First-principles data

formula; system; theory; shortest Zn-Cu bond length between adsorbate and surface [Å]
ZnEt2 adsorbed on bare Cu(110); coverage 0.93 per nm², intact; rev-vdW-DF2; 2.47